DFT results

luzonite Ga3AlAs4 (No. 215), Al and Ga on each other's sites, charge: 0 by r²SCAN → formation energy of a pair of neighbouring anti-site defects -0.01 eV
TiVN2 (P4/mmm), Ti and V on each other's sites, charge: 0 by r²SCAN → formation energy of a pair of neighbouring anti-site defects 0.19 eV
trirutile iron tellurate, Fe and Te on each other's sites, charge: 0 by r2SCAN+U → formation energy of a pair of neighbouring anti-site defects 1.79 eV
magnesium niobium oxide Mg3Nb2O8 (No. 64), Mg and Nb on each other's sites, charge: 0 by r²SCAN → formation energy of a pair of neighbouring anti-site defects 3.60 eV
rhombohedral BTO, Ba and Ti on each other's sites, charge: 0 by r²SCAN (remark: ends as another defect, in which an exchanged atom lies far from the site that it was given) → formation energy of a pair of neighbouring anti-site defects 5.73 eV
MnP-type RhSb, Rh and Sb on each other's sites, charge: 0 by r²SCAN → formation energy of a pair of neighbouring anti-site defects 6.05 eV
lithium samarium antimonide Li3SmSb2 (No. 164), Li and Sm on each other's sites, charge: 0 by r²SCAN → formation energy of a pair of neighbouring anti-site defects 1.83 eV
tin tungsten oxide Sn3WO6 (No. 15), Sn and W on each other's sites, charge: 0 by r2SCAN+rVV10 (remark: ends as another defect, in which an exchanged atom lies far from the site that it was given) → formation energy of a pair of neighbouring anti-site defects 3.28 eV
GaSiO3 (P-31m), Ga and Si on each other's sites, charge: 0 by r²SCAN → formation energy of a pair of neighbouring anti-site defects 2.28 eV
cadmium zinc oxide Cd5ZnO6 (No. 12), Cd and Zn on each other's sites, charge: 0 by r²SCAN → formation energy of a pair of neighbouring anti-site defects 0.00 eV
lanthanum rhodium germanide La3Rh4Ge4 (No. 71), Ge and Rh on each other's sites, charge: 0 by r²SCAN → formation energy of a pair of neighbouring anti-site defects 0.91 eV
CsMn(SCN)3 (No. 14), Cs and Mn on each other's sites, charge: 0 by r²SCAN (remark: ends as another defect, in which an exchanged atom lies far from the site that it was given) → formation energy of a pair of neighbouring anti-site defects 1.45 eV